Compound & Case & Functional & Remark & Polarization switching barrier [meV per formula unit] \\
\hline
wurtzite AlN with Zn on 12.5% of the cation sites and Zr on 12.5% of the cation sites & stress-free, one quasi-random Al36Zn6Zr6N48 cell, lowest unconstrained path found for polarization reversal in 48 formula units & r2SCAN & not checked against measurements & 70.5 \\